formula, case, functional, remark, "electron affinity (from the bulk band edge, mean of both faces) [eV]"
"freestanding (10-10)-oriented film of wurtzite AlN (P63mc, 5 cation layers thick)", clean surface, one-shot HSE06 on r2SCAN+rVV10 orbitals and geometries, not checked against measurements; the k-mesh can miss a band edge, 1.37
unsupported (100) nanosheet comprising 6 cationic layers of c-ZrO2 (Fm-3m), "bare slab, symmetry preserved", one-shot HSE06 on r2SCAN+rVV10 orbitals and geometries, not checked against measurements; keeps its phase only while its symmetry is held; the k-mesh can miss a band edge, 3.53
"free-standing Hf0.5Zr0.5O2 slab (parent phase: tetragonal P42/nmc, orientation: (110), cation layers: 6)", "alternating Hf/Zr planes, NH replacing O at a coverage of 2 per 26 Å² per side, indexed to a 3.6 × 3.6 × 5.2 Å cell", one-shot HSE06 on r2SCAN+rVV10 orbitals and geometries, not checked against measurements; it may have no barrier to the lower form; sensitive to the arrangement of H; only metastable; the k-mesh can miss a band edge, 0.75
"free-standing HfO2 slab (parent phase: tetragonal P42/nmc, orientation: (110), cation layers: 6)", "planes indexed in a 3.6 Å × 3.6 Å × 5.2 Å cell, peroxide-type O adatom coverage of 2 per 26 Å² cell on each face", r2SCAN+rVV10, not checked against measurements; the k-mesh can miss a band edge, 3.32
free-standing fluorite-type CeO2 (Fm-3m) nanosheet with (110) faces and 8 cation layers, NH3 coverage of 1 per 42 Å² on each side, r2SCAN+rVV10, not checked against measurements; sensitive to the arrangement of H; the k-mesh can miss a band edge, 2.71
11-cation-layer rutile (P42/mnm) SnO2(001) slab in vacuum, clean surface, one-shot HSE06 on r2SCAN+rVV10 orbitals and geometries, not checked against measurements; a one-shot gap may be too wide; the k-mesh can miss a band edge, 4.61
free-standing (11-20) film of 3 cation layers cut from hexagonal (P-3m1) La2O3, "pristine surface, indexed using lattice parameters 3.9, 3.9 and 6.1 Å", HSE06 on r2SCAN+rVV10 geometries, not checked against measurements; the k-mesh can miss a band edge, -0.29
a free-standing (100) film of 6 cation layers cut from brookite (Pbca) TiO2, "indexed on a 9.2 × 5.4 × 5.1 Å cell, with 1 NH3 taken up on each face per 28 Å² cell", one-shot HSE06 on r2SCAN+rVV10 orbitals and geometries, not checked against measurements; sensitive to the arrangement of H; one-shot gaps come out too wide in this compound; the k-mesh can miss a band edge, 2.58